Simulation summary

Within r2SCAN+rVV10, the reaction HfCp(NMe2)3 → C11H22HfN3* + H* (by C-H scission; HfCp(NMe2)3 = (cyclopentadienyl)tris(dimethylamido)hafnium) at a full inhibitor layer of butanoic acid (bound by nPrCOOH → C4H7O2* + ½ H2; 6.1 per nm²), less one molecule per cell, on clean (111) surface of copper (lateral cell area: 1.48 nm²) (remark: an unconfirmed saddle; the inhibitors move aside, over an unknown barrier) is found to have an atoms-in-molecules (AIM) charge of the reacting Cu atom at the transition state of 0.07 e, an atoms-in-molecules (AIM) charge of the reacting C atom at the transition state of 0.53 e and an atoms-in-molecules (AIM) charge of the reacting H atom at the transition state of -0.21 e.